Calculated properties

Compound  Case  Functional  Remark  Result
the gas-phase insertion SiHCl3 + SiH2 → SiH3SiCl3  -  ωB97X-D3(BJ)  -  Si···H separation in the product after cleavage of this bond 3.12 angstrom; Mayer bond order of the broken Si-H bond in the product 0.00; Si-Si distance (new bond in the product) 2.31 Å; Si-Si Mayer bond order (new bond in the product) 0.94; interatomic distance R(Si-H) of the newly created bond in the product 1.48 angstrom; Mayer bond order of the new Si-H bond in the product 0.95
the reaction Rh(hfac)* → Rh* + hfac* on Rh(111)  hfac: hexafluoroacetylacetonate  rev-vdW-DF2  this method puts whole depositions too far uphill  energy of reaction with all species adsorbed separately 0.09 eV